{"formula": "monoclinic HfO2", "sg": "P21/c, monoclinic", "case": "S on the O site, 3-fold Hf-coordinated O site, mean distance 2.08 Å, total magnetic moment 0 μB for q = +6 and 1 μB for q = +5, metastable configuration for q = +5", "xc": "HISS", "remark": "it has rearranged away from the named sites; the same atoms are lower as another defect; one charge is never the lowest (negative U); an unsure charge correction; the host also self-traps holes; such values missed their lab check", "Eem for hole capture at q = +5 (vertical, if radiative) [eV]": 0.47, "vertical photoionization energy for hole emission from charge state +6 [eV]": 5.19}
{"formula": "β-Si3N4", "case": "complex formed by antisite Si on the N sublattice and a missing N atom, N sites: CN = 3 to Si, d_avg = 1.73 Å, and CN = 3 to Si, d_avg = 1.74 Å, M = 1 μB (q = +1), 0 μB (q = 0), metastable at q = 0", "xc": "HSE06", "remark": "such energies were too low in their lab check", "vertical emission energy for recombination of a conduction band electron with the defect in charge state +1 [eV]": 2.84, "vertical electron photoionization energy of the defect in charge state 0 [eV]": 4.68, "Eem for hole capture at q = 0 (vertical, if radiative) [eV]": 1.09, "vertical photoionization energy for hole emission from charge state +1 [eV]": 2.93}